Simulation summary

Crystal & Symmetry & Case & Method & Remark & Result \\
\hline
ordered In₀.₅Ga₀.₅S₀.₅Te₀.₅ & - & cobalt incorporated on the gallium sublattice in a sheet, substituted fraction x = 1/9 & PBEsol & doubtful: the moment doesn't fit the electron count, so bands are partly filled on this k-mesh & net spin moment of the cell 1 μB; largest spin moment on one atom 0.952 μB \\
CuAgGa4As2Te4 & C222 & - & HSE06 & - & calculated band gap 0.70 eV \\
(010) monoclinic ordered Si₀.₅Ge₀.₅ surface & P2₁/m, No. 11 & hydrogen-terminated film, 7.8 Å thick & LDA & - & electron affinity 3.56 eV \\
Cu2ZnAlTe4 & I-42m & neutral Al-on-Cu antisite, 32-atom cell, from the pure elements & LDA & doubtful: it includes the strain energy of another functional's geometry & defect formation energy -1.35 eV \\
(100) tetragonal SrCuSeF surface & P4/nmm, No. 129 & 8.0 Å slab & SOGGA & - & ionization potential 3.77 eV \\
orthorhombic Al₆P₂As₃Sb & Pmm2, No. 25 & - & PET-OMAD-S (machine-learned potential) & - & volume 22.9 Å³ per atom \\
(001) orthorhombic Rh₄Ni surface & Immm, No. 71 & 6.6 Å slab & r²SCAN & doubtful & surface energy 2.33 J/m² \\
trigonal ordered K₁.₅Na₁.₅Bi & P3m1, No. 156 & - & HSE06 & - & calculated widest gap near the Fermi level 0.343 eV; calculated gap between filled and empty levels 0.343 eV \\
tetragonal FeRh₂Pt & P4/mmm, No. 123 & neutral iron-on-platinum antisite defect, 32 atoms/cell & HISS & - & density of states within about 0.4 eV of the Fermi level 0.450 states/eV per atom; spin polarisation near the Fermi level 14.44 %; net spin moment of the cell 41.37 μB; largest spin moment on one atom 3.748 μB \\
monoclinic ordered AgGaS₀.₅Se₁.₅ & C2, No. 5 & indium incorporated on the gallium sublattice, substituted fraction x = 1/8 & r²SCAN & - & lattice constant a 12.39 Å; lattice constant b 6.033 Å; lattice constant c 5.894 Å; mean distance from the doped site to its 4 nearest neighbours 2.561 Å; change in volume per atom 1.450 % \\
(110) cubic MgRuNiAl surface & F-43m, No. 216 & 16.8 Å slab & r2SCAN+rVV10 & doubtful & density of states within about 0.2 eV of the Fermi level 0.550 states/eV per atom \\
orthorhombic Li₂TlCl₃ & Immm, No. 71 & - & PBEsol & - & bulk modulus 29 GPa \\
hexagonal ScTiSnN & P6₃mc, No. 186 & neutral nitrogen-site vacancy, 32 atoms/cell & LDA & - & density of states within about 0.4 eV of the Fermi level 0.564 states/eV per atom \\
(100) monoclinic TiGeO₄ surface & C2/m, No. 12 & 4.7 Å slab & HSE12s & - & ionization potential 7.60 eV \\
monoclinic W₃ReS₂Se₆ & Pm, No. 6 & neutral tungsten-site vacancy (site 1 of 3), pure-element reservoirs, 24-atom supercell & optB88-vdW & doubtful: it includes the strain energy of another functional's geometry & defect formation energy 4.47 eV \\
monoclinic HfSnS₂Se₂ & C2, No. 5 & chlorine incorporated on the sulfur sublattice (3-fold site), substituted fraction x = 1/8 & HSE06 & doubtful: it includes the strain energy of another functional's geometry & substitution energy -0.70 eV \\
Sc3NiAl5 & P-62m & (10-10) surface, 11.6 Å film & HSE06 & - & density of states within about 0.2 eV of the Fermi level 0.501 states/eV per atom \\
monoclinic Au₃Sn₂Sb & C2/c, No. 15 & - & MS-B86bl & doubtful: it includes the strain energy of another functional's geometry & energy of formation -0.17 eV per atom \\
rhombohedral Cd₅Sn₃Se₈ & R-3m, No. 166 & neutral tin-on-cadmium antisite defect (site 2 of 3), 32 atoms/cell & r²SCAN & - & density of states within about 0.4 eV of the Fermi level 0.124 states/eV per atom \\
hexagonal Bi₂Ge₃O₉ & P6₃/m, No. 176 & niobium incorporated on the germanium sublattice, substituted fraction x = 1/6 & HSE06+D3(BJ) & - & calculated widest gap near the Fermi level 4.112 eV; calculated gap between filled and empty levels 0.000 eV \\
tetragonal MgZr₂Pt & P4mm, No. 99 & - & r²SCAN & - & lattice constant a 3.336 Å; lattice constant c 7.248 Å; density 8.275 g/cm³; mean distance to the nearest neighbour 2.890 Å; shortest distance between two atoms 2.811 Å \\
(10-10) trigonal Ag₅Cu₄ surface & P31m, No. 157 & 12.4 Å slab & r²SCAN & - & density of states within about 0.2 eV of the Fermi level 0.280 states/eV per atom \\
Au2AlGaGe2Se8 & C2 & - & HSE06 & - & mean electron mass 0.16 electron masses \\
CsCd4P3 & P4/mmm & - & rSCAN & - & calculated widest gap near the Fermi level 0.770 eV; calculated gap between filled and empty levels 0.770 eV \\